DFT results

hexagonal CsCuTe (space group P-6m2, hexagonal)
functional: hybrid DFT (HSE06)
theoretical Eg^dir: 1.577 eV